[PBEsol on HSE06 geometries] rutile stannic oxide (P42/mnm), Cr atom occupying a Sn lattice site, charge +1, spin 1/2, about D2h symmetry, nucleus: Sn with 6 O at 2.04 to 2.12 Å, 3.17 Å from the atom with the most spin, mean of 2 alike (remark: the ground state is unsure; the isotropic part lacks core polarization): isotropic ¹¹⁹Sn hyperfine coupling constant A_iso = -675 MHz, A_dip(¹¹⁹Sn) (A∥ = A_iso + 2A_dip) = -13.3 MHz